Calculated properties

r²SCAN+SOC run on TiRhPtPd in P-1 finished: DOS within ~0.4 eV of EF = 0.616 states/eV per atom
vdW-DF3-opt1 run on ZrTa5Nb4 in P4/mmm (remark: doubtful: it includes the strain energy of another functional's geometry) finished: E_form = 0.04 eV atom⁻¹
HSE06 run on trigonal IrCo4Pt in P-3m1, (10-10) surface, 11.3 Å thick film finished: DOS within ~0.2 eV of EF = 0.360 states/eV per atom, spin polarization near the Fermi level = -22.52 %, maximum site-projected spin moment = 2.392 μ_B
HSE06 run on monoclinic ZnGePAs in Cc finished: computed max. energy gap near EF = 1.629 eV, computed E_LUMO − E_HOMO = 1.629 eV